Simulation summary

compound  case  method  remark  result
one niobium atom on an unsupported 1H-TaS2 monolayer with a pair of sulfur vacancies stacked directly above one another in the two faces  -  rev-vdW-DF2  the same calculation in r2SCAN+rVV10 missed its lab check  transition-state energy for penetration relative to the free atom -4.29 eV; energy of the penetration transition state referenced to bulk Nb 3.06 eV; energy of the penetration transition state referenced to the adatom on the pristine sheet 2.59 eV
reactant complex for MoCl5 + cyclo[OSiH2OSiH2OSiH2] → Mo(OSiH2OSiH2OSiH2Cl)Cl4 in the gas phase  doublet; second reactant: a molecular model of a siloxane ring of three Si; surface modeled: silica  ωB97M-V//ωB97X-D3(BJ)  not checked against measurements  ΔH_298 with respect to the isolated reactants -40.9 kJ mol⁻¹